Simulation summary

[r2SCAN+rVV10] Hf2Sb3Te (space group Pnnm): bulk modulus K = 89 GPa